Task: estimate the r2SCAN+rVV10 result for In$_3$SbSe$_2$ [I4/mmm, #139].
Answer: permittivity at 633 nm (ε1) 6.2 and permittivity at 633 nm (ε2) 12